DFT results

TaCl4 (#12) by GW (G0W0@HSE06) → calculated band gap 3.26 eV
CsH4BO4 (#82) by PBE → calculated band gap 4.90 eV
Cr3N2 (#139), non-spin-polarized by PBE → calculated band gap 0.00 eV
LiTbO2 (#166) by HSE06 (remark: 4f levels left out) → calculated band gap 5.93 eV
Li4GeO4 (Cmcm) by r²SCAN+rVV10 → calculated band gap 5.02 eV
cubic CsSnBr3 by HSEsol → calculated band gap 0.62 eV
PbMnTeO6 (#149) by r²SCAN+rVV10 → calculated band gap 1.87 eV
CaCO3 (#182) by HSE06 → calculated band gap 6.29 eV
Na5Ir3O12 (#148) by r2SCAN → calculated band gap 0.00 eV
IrAl5 (#140) by PBE → calculated band gap 0.00 eV
MgIn2Te4 (#166) by HSE06 → calculated band gap 0.92 eV
PoO2 (#225) by r²SCAN+rVV10 → calculated band gap 1.92 eV
TlPbF3 (#161) by PBE0 → calculated band gap 5.39 eV
Sr3LaCo2Fe2O12 (#146) by r²SCAN+U → calculated band gap 0.00 eV
Tl2Ba3O5Br2 (#139) by HSE06 → calculated band gap 0.15 eV
CsCuO (#63) by r²SCAN+rVV10 → calculated band gap 1.18 eV
MgMnS2 (#15) by HSE06 → calculated band gap 3.02 eV
D03 Cu3Sb by r2SCAN → calculated band gap 0.00 eV
Ta5C3Sb (#164), non-spin-polarized by r²SCAN+rVV10 → calculated band gap 0.00 eV
K3CuO2 (#72) by HSE06 → calculated band gap 3.18 eV
TlRa2PaO6 (P63mc) by HSE06 → calculated band gap 3.85 eV
K3ScCl6 (#14) by r²SCAN+rVV10 → calculated band gap 4.60 eV
MgOsO4 (#65) by r2SCAN → calculated band gap 0.45 eV
NaScF4 (#143) by HSE06 → calculated band gap 8.59 eV
MgB2O4 (I-4), start: r²SCAN by GW (G0W0@r²SCAN) → calculated band gap 10.12 eV
Cu3PdTe2I3 (#156) by HSE06 → calculated band gap 0.41 eV
MgGaSbTe (#156) by r²SCAN+rVV10 → calculated band gap 0.25 eV
LaAsSe (Pnma) by r²SCAN+rVV10 → calculated band gap 0.00 eV
Rb2CuSb (Cmcm) by HSE06 → calculated band gap 1.69 eV
Co4GaS8 (#216) by r2SCAN → calculated band gap 0.00 eV
CoAlSb2Se6 (#11) by HSE06 → calculated band gap 1.03 eV
quartz-type BAsO4 (P3121) by HSE06 → calculated band gap 6.57 eV